Calculated properties

Formula & Case & Functional & Remark & Mean H-N ICOHP for added H bonded to 1 N [eV] & Mean ICOBI per H–N bond, added H with 1 N neighbors \\
\hline
a rearranged form of amorphous Si3N4 with NH2 and NH, after adsorbing 6.9 HF per nm² & 1.16 nm² cell & r2SCAN+rVV10 & a rebuilt layer, which a real surface needn't reach; from a provisional projection; one patch of a glass that a learned potential made & -8.92 & 0.87 \\